Computed values

Formula & Space group & Theory & Result \\
\hline
Ca₃MgCdAl & No. 139 & mBEEF & density of states N(E) averaged over approximately EF ± 0.4 eV 0.591 states/eV per atom \\
WTlOI₃Br & No. 8 & hybrid DFT (HSE06) & density of states N(E) averaged over approximately EF ± 0.4 eV 0.341 states/eV per atom \\
rock-salt titanium carbide & - & hybrid DFT (HSE06) & density of states N(E) averaged over approximately EF ± 0.4 eV 0.096 states/eV per atom \\
AuInPd & F-43m & HSE12 & density of states N(E) averaged over approximately EF ± 0.4 eV 0.339 states/eV per atom; Γ-point frequency of the computational cell's topmost phonon branch 163.5 cm⁻¹ \\
HfTaMn₂ & No. 123 & optB86b-vdW & density of states N(E) averaged over approximately EF ± 0.4 eV 0.891 states/eV per atom; near-EF spin polarization -16.66 %; largest local magnetic moment (spin contribution) 0.254 μ_B \\
CrNbHfN3 & Imm2 & hybrid DFT (HSE06) & density of states N(E) averaged over approximately EF ± 0.4 eV 0.280 states/eV per atom; near-EF spin polarization 13.29 %; largest local magnetic moment (spin contribution) 2.829 μ_B \\
In₅NAs₄ & No. 44 & DFT-PBEsol & density of states N(E) averaged over approximately EF ± 0.4 eV 0.064 states/eV per atom \\
WHfMo₂S₈ & No. 187 & LDA+SOC & density of states N(E) averaged over approximately EF ± 0.4 eV 0.119 states/eV per atom \\